Q: What does r2SCAN+rVV10 give for a top Al atom (originally bonded to 6 F) carrying 2 H (the surface has 2 F fewer) on α-AlF$_{3}$(01$\bar{1}$2) at the hexacoordinated surface site (1.92 nm² slab cell)?
A: The net Bader charge on the Al atom is 2.54 e, the total Bader charge on the ligands is -1.51 e, the outward relaxation of the Al atom is 0.07 angstrom, the shortest bond length between the Al atom and the surface is 1.85 angstrom and the no. of Al-surface bonds left is 4.